{"compound": "dimerized Si(100) slab (2×1 reconstruction, one terminal H per dimer atom)", "system": "band of the bend of SiH bonded to three Si (8 modes per cell) at the reacting site before the step Si-H* + Hf(OMe)4 → Si-Hf(OMe)3* + MeOH, lateral cell size 1.2 nm²", "method": "r2SCAN+rVV10", "harmonic wavenumber of the band's lowest mode [cm-1]": 600, "harmonic wavenumber of the band's highest mode [cm-1]": 635}
{"compound": "alpha-cristobalite SiO2 (101) surface carrying 4.9 × 10¹⁴ single silanols/cm²", "system": "band of the antisymmetric deformation of CH3 bonded to C (6 modes per cell) at the reacting site after the step O-HfCl3* + tBuOH → O-HfCl2(OtBu)* + HCl (earlier: HfCl4 binds at O-H and loses Cl as HCl), lateral cell size 1.6 nm²", "method": "r2SCAN+rVV10", "remark": "such values missed their lab check in r2SCAN+rVV10; the product may have lower forms", "harmonic wavenumber of the band's lowest mode [cm-1]": 1461, "harmonic wavenumber of the band's highest mode [cm-1]": 1504, "harmonic wavenumber (as seen by a field normal to the surface) [cm-1]": 1498, "harmonic wavenumber (as seen by a field parallel to the surface) [cm-1]": 1493}
{"compound": "clean (111) surface of iridium", "system": "band of the up-and-down vibration of H bonded to three Ir (mixed with the in-plane vibration of H bonded to three Ir; 2 modes per cell) at the reacting site after the step SiH3* → SiH2* + H* (earlier: SiH4 dissociates at its bond to H), lateral cell size 1.0 nm²", "method": "r2SCAN+rVV10", "remark": "such values missed their lab check in r2SCAN+rVV10; one H had left the Si atom beforehand, which the equation doesn't show; the product may have lower forms", "harmonic wavenumber of the band's lowest mode [cm-1]": 1339, "harmonic wavenumber of the band's highest mode [cm-1]": 1353}